Simulation summary

- an O vacancy near the interface of amorphous HfO2 on amorphous In2O3, 1.6 Å into the amorphous In2O3 from interface 2, at a site bonded to 4 In: TASK (remark: one site in one model; shallow levels aren't counted; a nearby site is lower; a lower state of another sort isn't counted; a lower structure may be missing) stable defect charge from VBM to CBM of amorphous In2O3 2 e